* BaFeNiAl9 in P-6m2: PBE (remark: doubtful: it includes the strain energy of another functional's geometry) enthalpy of mixing ΔH_mix from the P6/mmm end members BaFe2Al9 and BaNi2Al9 -27.61 meV/atom